Computed values

We ran PBEsol on InGaAl3N5 in R3m, #160 (remark: without LO-TO splitting) and found that its highest optical phonon frequency at Γ is 826 cm^-1. When TiTa2C2 in Immm, #71 is calculated with HSE06 (remark: without LO-TO splitting), the highest optical phonon frequency at Γ is 677 cm^-1. When Sc2S in P-3m1, #164 (+2.4% [1-100] uniaxial strain) is calculated with HSE06 (remark: without LO-TO splitting), the highest optical phonon frequency at Γ is 335 cm^-1. When RbTlO in R3m, #160 is calculated with r2SCAN (remark: without LO-TO splitting), the highest optical phonon frequency at Γ is 346 cm^-1.